Simulation summary

At the rev-vdW-DF2 level, the reaction CoH* + H* → Co* + H2* on Al/Co-terminated CoAl(110) (remark: this method puts whole depositions too far uphill; the program warned about an electronic state) shows a ΔE_rxn (species adsorbed separately) of 1.03 eV.
According to r2SCAN on r2SCAN+rVV10 geometries, the reaction Hf-O + H2O → Hf-OH + H-O of one molecule with one Hf-O bond in non-crystalline HfAl2O5 (at one 2.23 Å bond picked as typical, with the attacked Hf bonded to 5 O, and the leaving O to 1 Al and 2 Hf at angles of 100° and 140° to the bond) (remark: the same calculation in r2SCAN+rVV10 missed its lab check on reaction energies; a learned potential made the glass; other bonds change too; the search is unsure in glasses with a metal; the molecule falls apart with no barrier) has a net reaction energy E_rxn (reference: molecule in vacuum and empty glass matrix, negative values favorable) of 0.42 eV.
According to r2SCAN, a Ga atom (bonded to 4 O at 1.80 to 1.88 Å) in low-density a-InGaZnO4 model with ρ = 4.75 g·cm⁻³ (defect-free, quenched sample 3) (remark: such values missed their lab check; a learned potential made the glass) has a ⁷¹Ga QCC (C_Q) of -11.8 MHz and an electric field gradient asymmetry parameter of 0.15.
At the HSE06 level, P_i in YAG (YAG) (with the pure elements as reservoirs) (remark: a lower state may be missing; not checked against measurements) shows a formation energy for E_F in the middle of the band gap of 4.11 eV, a favoured charge state with the Fermi energy at the middle of the band gap of 3 e, an E_f(q = +3, E_F = E_VBM) of -5.33 eV, an E_f(q = +1, E_F = E_VBM) of 2.69 eV and an E_f(q = -1, E_F = E_VBM) of 11.45 eV.